Computed values

Within r2SCAN, a C dangling bond (backed by three Si) near the interface of SiO2 on the polar faces of 4H-SiC (model 4) (0.8 Å into the 4H-SiC from interface 2, the C face, (000-1), of 4H-SiC against SiO2, total charge 0, reaction: C• + H2 → C-H + H) (remark: one path at one site in one model; the same calculation in HSE06 missed its lab check) is found to have an initial-state energy relative to the isolated neutral dangling bond and gas-phase H₂ of 0.19 eV, a transition-state energy relative to the isolated neutral dangling bond and gas-phase H₂ of 0.60 eV, a relative energy of the final state (zero: separated neutral dangling bond and H₂ gas molecule) of 0.30 eV and a ΔE_rxn (separated reactants → separated products) of 0.29 eV.

an N dangling bond (backed by three Ga) near the interface of Si3N4 on the polar faces of Al0.25Ga0.75N (0.9 Å into the Al0.25Ga0.75N from interface 2, the N face, (000-1), of Al0.25Ga0.75N against Si3N4, total charge 0, reaction: N• + H2 → N-H + H) was studied in HISS (remark: one path at one site in one model; the released atom ends up bonded, not free; the start is hardly a minimum; not checked against measurements), where its initial-state energy relative to the isolated neutral dangling bond and gas-phase H₂ equals 0.74 eV.

Within LC-ωPBE, an Ga3≡N• dangling bond near the Si₃N₄/polar GaN interfaces (0.9 Å into the GaN from interface 2, the N face, (000-1), of GaN against Si3N4, total charge 0, reaction: N• + H2 → N-H + H) (remark: one path at one site in one model; the released atom ends up bonded, not free; the start is hardly a minimum; not checked against measurements) is found to have an initial-state energy relative to the isolated neutral dangling bond and gas-phase H₂ of 0.77 eV.

Within RPBE, a Si dangling bond (backed by three O) near the interface of SiO2 on Si0.75Ge0.25(001) strained to Si (3.6 Å into the amorphous SiO2 from interface 2, total charge 0, reaction: Si• + H2 → Si-H + H) (remark: one path at one site in one model; the same calculation in HSE06 missed its lab check) is found to have an initial-state energy relative to the isolated neutral dangling bond and gas-phase H₂ of 0.08 eV, a transition-state energy relative to the isolated neutral dangling bond and gas-phase H₂ of 0.65 eV and a ΔE_rxn (separated reactants → separated products) of 0.52 eV.